Q: What does SCAN give for the (0001) face of dhcp Al (P6_3/mmc) (11.8 Å film)?
A: The N(E) within ~0.2 eV of E_F is 0.462 states/eV per atom.